polar o-phase (Pca21) Hf0.5Zr0.5O2 (101) film with 8 layers of metal ions and vacuum on both sides, polar axis c, Hf and Zr in alternate planes, with 1 × (OH⁻ added on the positive face and H⁺ added on the negative face) per 37 Å² cell | r2SCAN+rVV10 (remark: not checked against measurements; sensitive to the arrangement of H) | vacuum-level shift on going from the negatively to the positively polarised face 0.14 eV | change in ionization potential relative to the bare film (from the bulk VBM, averaged over both surfaces) -0.45 eV
CCH2CHC* on Ru(0001) | RPBE//rev-vdW-DF2 (remark: the same calculation in rev-vdW-DF2 missed its lab check) | formation energy relative to CH4(g) and H2(g) 4.62 eV
short-circuited W(110)/Hf0.5Zr0.5O2(001)/W(110) capacitor with a polar Pca2_1 film, 8 cation planes thick, ordered alloy, bcc W strained to fit the film, abrupt single-domain model, polarization counted from cubic fluorite, with 1/2 O removed for each outermost cation at its top interface, polarized toward the top interface | r2SCAN+rVV10 (remark: not checked against measurements; includes any change in the interface's reconstruction) | energy relative to the stoichiometric interface (O2 reference at 0 K, uncorrected) 4.84 eV per O removed
a-InGaZnO (In:Ga:Zn = 2:3:1), Zn atom (bonded to 4 O; 3.53 Å from the defect) at an O vacancy holding one H (charge -1; as H on metal; the missing O was bonded to 1 In and 2 Ga; nearest metals Ga at 2.0 Å, In at 2.1 Å, Ga at 2.2 Å, Ga at 2.6 Å and Ga at 3.4 Å) | HSE06 on r2SCAN geometries (remark: such values missed their lab check; a learned potential made the glass; it may ionize in a larger cell; metals trap two of the electrons, and in HSE06 such forms are almost never as stable as charge +1; the sign means little, as η is near 1) | C_Q(⁶⁷Zn) 19.9 MHz
reaction TiCp(NH)Cl* → Ti(HCl)CpN* on N/Ti-terminated TiN(100) | RPBE//rev-vdW-DF2 (remark: probably too high; only an estimate, as no saddle converged; the top lies below the separated reactants or products) | barrier height from the adsorbed reactant to the transition state 2.98 eV
V_O defect in the interface region of a-Al2O3 on a-SiO2, 4.4 Å into the amorphous Al2O3 from interface 1, at a site bonded to 3 Al | HISS (remark: one site in one model; shallow levels aren't counted; a lower structure may be missing) | thermodynamically stable charge state with EF at the valence band maximum of amorphous Al2O3 2 e | charge state of lowest formation energy at the conduction band minimum of amorphous Al2O3 -2 e
acid ionization of [In(NH2OH)(H2O)5]³⁺ in water to H⁺ and the conjugate base [In(NH2OH)(OH)(H2O)4]²⁺, ligand, in any protonation state: hydroxylamine | ωB97M-V/SMD//B3LYP-D4 with 12 explicit outer waters (remark: this method missed its lab check; the method's mean absolute error on like measurements is 1.6 log units) | acid ionization constant (pK_a) at 25 °C 2.4 | standard Gibbs free energy of reaction at 25 °C 14.0 kJ/mol
bare Mo(110) surface, reaction TiCl2* → TiCl* + Cl* (further dissociation; following TiCl4 → TiCl3* + Cl* and then TiCl3* → TiCl2* + Cl*; the grafted Ti is bonded to four Mo of the surface), 1.12 nm² cell | r2SCAN+rVV10 (remark: the initial surface has a lower form) | zero-point vibrational energy (ZPVE) correction to the reaction energy 0.00 eV
amorphous Si3N4 with 4.3 NH2 and 4.3 NH per nm², reaction N-[C4H8O]* + Hf(NEtMe)4 → N-Hf(NEtMe)3* + [C4H8O]NEtMe* (Hf(NEtMe)4 = tetrakis(ethylmethylamido)hafnium) at a full inhibitor layer of butanal (bound by butanal → C4H8O*; 0.9 per nm²), 1.16 nm² cell, gas at 10 Pa | transition-state theory on optB88-vdW//r2SCAN+rVV10 (remark: not checked against measurements; an unconfirmed saddle; crowded by its periodic images; its edge-sharing tetrahedra may be unusually reactive; one patch of a glass that a learned potential made; the slab has a lower form; with estimated vibrations) | base-10 logarithm of the unimolecular rate constant from the adsorbed state in s⁻¹ at 250 °C -13.3
clean GaN(10-10) surface, neutral Si atom on Ga's site, 1.32 nm² cell | rev-vdW-DF2//r2SCAN+rVV10 (remark: r2SCAN+rVV10 missed its lab check; the reference has a trapped carrier, so it depends on that one's depth) | segregation energy from the 6th layer to the outermost layer, negative when segregation is favoured -0.10 eV | segregation energy from the 6th to the 2nd atomic layer, negative if favorable -1.07 eV | 6th-to-3rd-layer segregation energy, negative when segregation is favoured -0.20 eV | segregation energy from layer 6 to layer 4, negative if favorable -0.30 eV
GaAs, N_{As}–V_{As} pair, charge 0, spin 1/2, about C1 symmetry, nucleus: Ga with 4 As at 2.45 to 2.46 Å, 4.08 Å from the atom with the most spin | DD-PBE0 on HSE06 geometries (remark: this charge is never the stable one) | spin density integrated over the atom's Voronoi cell 0.021 electrons
gas-phase protolysis Pt(MeCp)(CH3)3 + H2O2 → Pt(MeCp)(CH3)2(OOH) + CH4 | ωB97X-D3(BJ) | reacting Pt-C bond length in reactant 1 2.05 Å | Mayer's bond order for the reacting platinum-carbon bond in the first-listed reactant 0.95 | Hirshfeld charge q_Pt in reactant 1 0.49 e | length of the reacting H–O bond in the second reactant 0.97 Å | Mayer's bond order for the reacting hydrogen-oxygen bond in the second-listed reactant 0.98
interstitial O in amorphous In-Ga-Zn oxide (In:Ga:Zn = 1:4:1), at a site where it rests at charge 0 as a peroxide ion, with O bonded to Ga at 1.96 Å, In at 2.28 Å, and O bonded to Ga at 1.97 Å, Ga at 2.11 Å, Fermi level at the conduction band minimum, against ½O2 | HSE06 (remark: a learned potential made the glass; not checked against measurements, and a related check on crystals missed; a single hole may be bound too weakly; one site in one model) | formation energy in charge state -1 0.42 eV
HfF4 (100), reaction Hf* + 4 F* + 3 CH3COOH(g) → Hf vacancy + HfF(CH3COO)3(g) + 3 HF(g) at a top Hf atom (originally bonded to 6 F), 1.52 nm² cell | ωB97M-V//r2SCAN+rVV10 (remark: r2SCAN+rVV10 missed its lab check on which materials etch) | net reaction energy per atom removed 3.70 eV
non-crystalline InGaZnO4, O atom (bonded to 1 In, 2 Ga and 1 Zn; 3.15 Å from the defect) at an O vacancy (charge 0; the missing O was bonded to 1 In, 1 Ga and 2 Zn; nearest metals Zn at 1.5 Å, Ga at 2.0 Å, Zn at 2.3 Å, In at 2.9 Å and Ga at 3.3 Å) | r2SCAN (remark: such values missed their lab check; a learned potential made the glass) | ¹⁷O NMR quadrupolar coupling parameter C_Q 1.24 MHz | EFG asymmetry parameter η 0.74
a-SiCN:H with 39 at.% H (modeled as Si36N22C28H54), one Ar atom, at one cell's lowest site, centred 2.86 Å from the nearest atom of the undisturbed glass, closest contact Ar to H 2.88 Å | PBE0-D3(BJ) on r2SCAN+rVV10 geometries (remark: not checked against measurements; the glass is a bond-switching model) | E(host + dissolved gas) − E(host) − E(free gas) -0.23 eV